Calculated properties

* monoclinic CdAsP in No. 5: DFT (PBEsol) mean electron mass 0.26 electron masses
* tetragonal Mn₆ZnSiN₂ in No. 123: MACE-MPA-0 (machine-learned potential) lowest optical phonon at the zone centre (negative if imaginary) 98.14 cm⁻¹
* rhombohedral Ni₂AuSn₄ intermetallic in No. 166, +3.6% biaxial (112̄0) strain at constant perpendicular cell length: r2SCAN meta-GGA mean distance to the nearest neighbour 2.692 Å, shortest distance from Au to its first shell of neighbours 2.742 Å, longest distance from Au to its first shell of neighbours 2.955 Å
* HfOS in P213, -1.5% uniaxial strain along [001]: r2SCAN meta-GGA energy relative to the unstrained cell 1.838 meV/atom, uniaxial stress, positive in tension -2.551 GPa
* tetragonal Bi₃O₄I in No. 123: DFT (PBEsol) energy of formation -1.3 eV per atom
* trigonal Fe₃Co₂Mn intermetallic in No. 164: MACE-MPA-0 (machine-learned potential) bulk modulus 167 GPa
* CuPt-ordered Ga2PAs in R3m, at 2 GPa: DFT (PBEsol) lowest optical phonon at the zone centre (negative if imaginary) 64.86 cm⁻¹
* HfZr2C2 in Immm: SevenNet-0 (machine-learned potential) (remark: without LO-TO splitting) top optical phonon 639 cm⁻¹
* rhombohedral cadmium tin fluoride CdSnF₆ in No. 148: DFT (PBEsol) elastic constant C33 48.24 GPa, elastic constant C44 29.94 GPa, Poisson's ratio (Hill average) 0.104, longitudinal speed of sound in a polycrystal 2.696 km/s, transverse speed of sound in a polycrystal 1.793 km/s, elastic Debye temperature 235.7 K
* BiSb2Te3 in P-3m1: r2SCAN+D3(BJ) energy of formation -0.2 eV per atom
* trigonal hafnium niobium sulfide HfNbS₄ in No. 164: rVV10 (remark: without LO-TO splitting) top optical phonon 359 cm⁻¹
* orthorhombic lead gallium tantalum oxide Pb₄GaTaO₈ in No. 65: r2SCAN meta-GGA onset of strong absorption (10 per μm) 3.200 eV, reflectance at 589 nm 23.98 %, refractive index at 589 nm 2.919, extinction coefficient at 589 nm 0.015, refractive index at 193 nm 2.242, extinction coefficient at 193 nm 1.933
* orthorhombic IrCo₆Ni₅ intermetallic in No. 65, under uniaxial strain of +4.5% in the [001] direction, other dimensions fixed: HSE06 hybrid DFT density of states within about 0.4 eV of the Fermi level 0.420 states/eV per atom, spin polarisation near the Fermi level -44.62 %, largest spin moment on one atom 2.172 μB
* Ti5Zn3 in Cmmm: HSE06 hybrid DFT energy of formation -0.1 eV per atom
* L12-ordered CoPt₃, -1.5% uniaxial strain parallel to [110]: PBEsol+DMFT largest lasting moment of a d shell in the paramagnet 1.736 μB, largest instantaneous moment of a d shell 1.967 μB
* tetragonal indium aluminum selenide InAlSe₂ in No. 122: HSE06 hybrid DFT calculated band gap 2.0 eV
* rhombohedral hafnium aluminum carbide Hf₂Al₂C in No. 166: PET-MAD-S 1.6 (machine-learned potential) lowest optical phonon at the zone centre (negative if imaginary) 69.59 cm⁻¹
* tetragonal PdNiSn₂ intermetallic in No. 99: LAK calculated band gap 0.0 eV
* rhombohedral sodium rhodium sulfide NaRhS₂ in No. 166: RPA@r2SCAN (remark: doubtful: it includes the strain energy of another functional's geometry) energy of formation -1.0 eV per atom
* DyLi2Pb in Fm-3m: MACE-MPA-0 (machine-learned potential) (remark: without LO-TO splitting) top optical phonon 365 cm⁻¹
* trigonal niobium tungsten molybdenum sulfide NbW₂MoS₈ in No. 156, +1.2% uniaxial strain parallel to [11̄00]: r2SCAN meta-GGA density of states within about 0.4 eV of the Fermi level 0.195 states/eV per atom
* orthorhombic TiTaCr intermetallic in No. 74: HSE06 hybrid DFT bulk modulus 199 GPa
* Sn in R-3m: HSE06 hybrid DFT density of states within about 0.2 eV of the Fermi level 0.501 states/eV per atom, mean Fermi velocity 13.30 10⁵ m/s
* orthorhombic hafnium vanadium titanium oxide Hf₂VTiO₈ in No. 21: PET-OMat-S (machine-learned potential) lowest optical phonon at the zone centre (negative if imaginary) -388.6 cm⁻¹
* rhombohedral strontium lanthanum niobium oxide SrLa₂NbO₆ in No. 148: LAK density of states within about 0.2 eV of the Fermi level 0.487 states/eV per atom
* tetragonal Sn₄Ta₄TeSe₃ in No. 107, (001) in-plane biaxial strain of +1%: rVV10 density of states within about 0.4 eV of the Fermi level 0.419 states/eV per atom, energy relative to the unstrained cell 2.213 meV/atom, mean in-plane stress, positive in tension 1.459 GPa
* orthorhombic Ag₂CuPS₄ in No. 39: HSE06 hybrid DFT density 4.486 g/cm³, mean distance to the nearest neighbour 2.213 Å, lattice constant a 8.034 Å, lattice constant b 7.911 Å, lattice constant c 10.21 Å
* thortveitite-type Mg₂As₂O₇, +2% uniaxial strain parallel to [010]: r2SCAN meta-GGA hole mass (harmonic mean over directions) 1.440 m_e, median energy of the optical transitions 11.14 eV, energy relative to the unstrained cell 1.538 meV/atom, uniaxial stress, positive in tension 2.259 GPa
* orthorhombic calcium gold silicide CaAu₅Si₂ in No. 71, +1% uniaxial strain parallel to [010]: r2SCAN meta-GGA longest distance from Ca to its first shell of neighbours 3.836 Å, mean transverse strain -0.376 %
* cubic W₂CrMn intermetallic in No. 225: SCAN calculated band gap 0.0 eV
* triclinic barium calcium mercury phosphide BaCaHgP₂ in No. 1, ordering with P1 symmetry, 50% of pairs unlike: r2SCAN meta-GGA energy relative to the Cmc21 order 93.29 meV/atom
* orthorhombic ruthenium palladium iridium silicide RuPd₃Ir₂Si₃ in No. 38: DFT (PBEsol) elastic Debye temperature 337.6 K